Calculations on I adsorbed on the Ru(0001) surface with 1.9 preadsorbed EtCp ligands per nm² (cell cross-section 1.59 nm^2) with RPBE//rev-vdW-DF2 (remark: the same calculation in rev-vdW-DF2 missed its lab check on clean surfaces) yield an adsorption energy (negative if bound) of -2.42 eV.